Within TASK, a V_O× center in orthorhombic BaSr₂AlO in Pmmm, #47 (30 atoms/cell) is found to have a density of states within about 0.4 eV of the Fermi level of 0.694 states/eV per atom.
Cu substituting for Co (site 3 of 3) in WCo3 in I4/mmm (1 in 24) was studied in DFT-r2SCAN, where its density of states within about 0.4 eV of the Fermi level equals 0.636 states/eV per atom, its spin polarisation near the Fermi level equals -17.11 %, its net spin moment of the cell equals 11.33 μB and its largest spin moment on one atom equals 1.251 μB.
Within DFT-HSE06, Ga2Al3As5 in Cm is found to have an energy of formation of -0.6 eV per atom.
A (110) slab of beta-Co₂As₂O₇ (14.9 Å thick layer) was studied in DFT-HSE06 (remark: doubtful: the cells may differ in a second way, such as a distortion that only some of them made, so their differences needn't come from the stated change), where its ionization potential equals 7.8 eV.
monoclinic NbW₂AlN₄ in Pm, #6 was studied in DFT-PBEsol, where its density of states within about 0.4 eV of the Fermi level equals 0.423 states/eV per atom.
Within DFT-PBEsol, a neutral Sb vacancy (site 6 of 6) in Ga2Al2AsSb3 in Pm (32-atom cell) is found to have a theoretical gap between filled and empty levels of 0.000 eV.
monoclinic Cs₂PdSb₂ in C2/c, #15 was studied in DFT-HSE06, where its theoretical widest gap near the Fermi level equals 1.310 eV and its theoretical gap between filled and empty levels equals 1.310 eV.
A neutral Fe vacancy in FeAl5 in I4/mcm (24-atom cell) was studied in DFT-r2SCAN, where its density of states within about 0.4 eV of the Fermi level equals 0.460 states/eV per atom.
Within DFT-HSE06, a V_Ca× center in tetragonal CaLa₂Zn₃ in P4/mmm, #123 (24 atoms/cell) is found to have a density of states within about 0.4 eV of the Fermi level of 0.641 states/eV per atom.
tetragonal HfZr₃Ir₄Sb₄ in P4̄2m, #111 was studied in DFT-r2SCAN, where its elastic Debye temperature equals 296.7 K.
Within DFT (LDA), S substituting for O (site 1 of 3) in ScAg3As2O8 in C2/m (1 in 16) (remark: doubtful: it includes the strain energy of another functional's geometry) is found to have a substitution energy of 2.9 eV.
Within DFT-r2SCAN, monoclinic In₆Ga₄As₃P₅Sb₂ in Cm, #8 is found to have a volume of 26 Å³ per atom.
Within DFT-r2SCAN, orthorhombic Zr₃Ni₄SiGe₃ in Imm2, #44 is found to have a mean distance from Si to its 6 nearest neighbours of 2.580 Å.
monoclinic Cs₂Rh₂Se₃S in Cm, #8 was studied in DFT-r2SCAN, where its energy of formation equals -0.8 eV per atom.
Sn substituting for Bi in Bi2Pd in Pa-3 (1 in 16) was studied in rev-vdW-DF2 (remark: doubtful: it includes the strain energy of another functional's geometry), where its substitution energy equals -0.1 eV.
Within DFT-HSE06, orthorhombic ZrCoCu₂ in Fmmm, #69 is found to have a density of states within about 0.4 eV of the Fermi level of 0.240 states/eV per atom.
A Ge_Nb center in tetragonal KNbO₃ in P4mm, #99 (site fraction 1/8) was studied in TASK, where its net spin moment of the cell equals 0.999 μB and its largest spin moment on one atom equals 0.177 μB.
A La_Ca× center in hexagonal CaLa₃Te₄ in P6₃/mmc, #194 (64 atoms/cell) was studied in DFT-r2SCAN, where its mean outward shift of the defect site's first shell of neighbours equals 0.027 Å and its largest shift of a host atom equals 0.032 Å.
In substituting for Ti in TiPd2 in I4/mmm (1 in 9) was studied in DFT-HSE06, where its substitution energy equals 0.6 eV.
Within DFT-PBEsol, a neutral Pt vacancy (site 2 of 3) in NiPt in P2/m (36-atom cell) is found to have a density of states within about 0.4 eV of the Fermi level of 1.493 states/eV per atom, a spin polarisation near the Fermi level of -40.51 %, a net spin moment of the cell of 17.72 μB and a largest spin moment on one atom of 0.782 μB.
Within DFT-PBEsol, a (110) slab of triclinic Y₃CuO₆ in P1̄, #2 (8.6 Å thick layer) is found to have a surface energy of 1.1 J/m².
An Ag_Al× center (next to 2 Ag and 10 Cu) in orthorhombic Ag₂Cu₇Al₃ in Imm2, #44 (36 atoms/cell) was studied in DFT-PBEsol, where its density of states within about 0.4 eV of the Fermi level equals 0.296 states/eV per atom.
Within DFT-HSE06, a (100) slab of tetragonal K₂CuO₂ in I4/mmm, #139 (7.7 Å thick layer) is found to have a net moment of 0.2 μB per atom.
An Y_Pt center in fluorite-type PtSn₂ in Fm3̄m, #225 (site fraction 1/8) was studied in DFT-PBEsol, where its substitution energy equals 2.0 eV.